Crystal; System; Functional; Remark; Ionization energy at the positive polar face [eV]; Ionization potential (IP) of the negative polar face [eV]; Electron affinity (positive polarization face) [eV]; Electron affinity of the negative polar surface [eV]; Calculated band-gap energy (counting any surface states) [eV]
vacuum-separated HfO₂ (101) slab containing 8 cation planes and constructed from the non-centrosymmetric orthorhombic structure (space group Pca2_1); polar axis ∥ c, biaxial strain ε = -3%, uncapped, P+ and P− faces as in the as-cut film; one-shot HSE06 on r2SCAN+rVV10 orbitals and geometries; "not checked against measurements; the film left that phase as it relaxed, and what it became depends on the search; the k-mesh can miss a band edge"; 6.61; 6.61; 1.87; 1.87; 4.7